DFT results

DFT-r2SCAN predicts that the (0001) surface plane of Bi2Ag3RbCs2 (R-3m, rhombohedral) has an E_vac − E_VBM of 2.74 eV.

DFT-r2SCAN gives the (1 1 1) surface plane of cubic Mg2Ge an E_vac − E_VBM of 3.32 eV.

DFT-r2SCAN predicts that the (0 0 1) surface plane of NdKF4 (Pnma, orthorhombic) (remark: 4f levels left out) has an E_vac − E_VBM of 6.87 eV.

DFT-r2SCAN predicts that the (0001) surface plane of PdMn3F8 (R-3, rhombohedral) has an E_vac − E_VBM of 6.07 eV.

r2SCAN+rVV10 gives the (0001) surface plane of Tl2Se (P63/mmc, hexagonal) an E_vac − E_VBM of 4.18 eV.

DFT-r2SCAN gives the (10-14) surface plane of RbLiN2O6 (R-3, rhombohedral) an E_vac − E_VBM of 6.43 eV.

DFT-r2SCAN predicts that the (0 0 1) surface plane of TaAg2SbO6 (C2/m, monoclinic) has an E_vac − E_VBM of 5.81 eV.

DFT-r2SCAN predicts that the (1 1 1) surface plane of spinel Al2ZnSe4 has an E_vac − E_VBM of 5.53 eV.

r2SCAN+rVV10 gives the (1 0 0) surface plane of HBO2 (P212121, orthorhombic) an E_vac − E_VBM of 7.91 eV.

r2SCAN+rVV10 gives the (0 0 1) surface plane of MnLaAsTe (I-4m2, tetragonal) an E_vac − E_VBM of 5.40 eV.

r2SCAN+rVV10 predicts that the (0001) surface plane of HgCs4P2 (R-3m, rhombohedral) has an E_vac − E_VBM of 1.91 eV.

r2SCAN+rVV10 gives the (0001) surface plane of α-Al2O3 (R-3c, rhombohedral) an E_vac − E_VBM of 6.64 eV.